{"formula": "Mn5In", "sg": "Cmmm, #65", "xc": "PBEsol", "volume per atom [A^3/atom]": 12.3}
{"formula": "Hf5S2Se4Te4", "sg": "P3m1", "xc": "r²SCAN+D3(BJ)", "D(E) averaged from about 0.4 eV below to about 0.4 eV above EF [states/eV per atom]": 0.189}
{"formula": "Hf2Co3Si", "sg": "P6_3/mmc, #194", "xc": "MACE-MPA-0 (machine-learned potential)", "remark": "without LO-TO splitting", "highest phonon wavenumber at q = 0 (without LO–TO splitting) [1/cm]": 367}
{"formula": "LuB2C2", "sg": "P4/mbm", "xc": "r2SCAN", "D(E) averaged from about 0.2 eV below to about 0.2 eV above EF [states/eV per atom]": 0.159}